First-principles data

- Ge(100)-2×1 surface saturated with H–Ge–Ge–OH dimers, all oriented the same way within a row, C atom (in C5H5Mg; bonded to H, 2 C and Mg; one of 5 alike) of the adsorbed product of the step O-H* + MgCp2 → O-Mg(C5H5)* + CpH, adsorbate coverage of 0.78 per nm²: r²SCAN+rVV10 (remark: the product may have lower forms) C–H bond length 1.08 Å, carbon–carbon bond length 1.42 Å, C–Mg bond length 2.35 Å, height above the topmost non-hydrogen atom of the adsorbate-free surface 1.8 Å
- OH-terminated α-cristobalite SiO₂(101) bearing 4.9 single Si–OH groups per square nanometer, C atom (in a molecule with no bond to the surface; bonded to 3 H and Si; one of 3 alike) of intact adsorbed SiMe3(OH), adsorbate coverage of 0.61 per nm²: r²SCAN+rVV10 C–H bond length 1.09 Å, C–Si bond length 1.86 Å, height above the topmost non-hydrogen atom of the adsorbate-free surface 3.5 Å
- adsorbate-free Co(0001), C atom (bonded to H and 2 C; one of 2 alike) of intact adsorbed CoCp2, adsorbate coverage of 1.19 per nm²: r²SCAN+rVV10 (remark: partly dissociated, with a bond stretched by over 18%; at best metastable, as a reacted form is lower) C–H bond length 1.08 Å, shortest C-C bond distance 1.40 Å, maximum C–C bond length 1.42 Å, height above the topmost non-hydrogen atom of the adsorbate-free surface 3.3 Å
- surface-hydroxylated anatase TiO₂(001) (4.7 OH_t/nm²), C atom (bonded to 2 H and 2 C; one of 2 alike) of intact adsorbed BuNH2, adsorbate coverage of 0.78 per nm²: r²SCAN+rVV10 (remark: the real surface's full reconstruction is left out; at best metastable, as a reacted form is lower) C–H bond length 1.10 Å, carbon–carbon bond length 1.52 Å, height above the topmost non-hydrogen atom of the adsorbate-free surface 2.7 Å
- bare W(110), C atom (bonded to H and 2 C, and to W of the surface; one of 2 alike) of intact adsorbed Pt(MeCp)Me3, coverage 0.88 per nm²: r²SCAN+rVV10 (remark: partly dissociated, with a bond stretched by over 18%; at best metastable, as a reacted form is lower) C–H bond length 1.09 Å, shortest C-C bond distance 1.46 Å, maximum C–C bond length 1.51 Å, bond length between adsorbate C and surface W 2.25 Å, height above the topmost non-hydrogen atom of the adsorbate-free surface 2.2 Å
- Si(100)-(2×1), with one Cl on each dimer atom, C atom (bonded to 2 H, and to Cl and Si of the surface) of intact adsorbed CH2, coverage 0.85 per nm²: r²SCAN+rVV10 (remark: at best metastable, as a reacted form is lower) C–H bond length 1.09 Å, bond length between adsorbate C and surface Cl 1.85 Å, bond length between adsorbate C and surface Si 1.94 Å, height above the topmost non-hydrogen atom of the adsorbate-free surface 0.0 Å
- hydroxylated wurtzite ZnO(10-10) with 3.0 terminal OH, 3.0 bridging OH and 3.0 H₂O per nm², C atom (in C9H24HfN3; bonded to 2 H, N and C; one of 3 alike) of the adsorbed product of the step O-H* + Hf(NEtMe)4 → O-Hf(NEtMe)3* + HNEtMe, adsorbate coverage of 0.75 per nm²: r²SCAN+rVV10 (remark: the product may have lower forms) C–H bond length 1.10 Å, C–N bond length 1.45 Å, carbon–carbon bond length 1.52 Å, height above the topmost non-hydrogen atom of the adsorbate-free surface 2.8 Å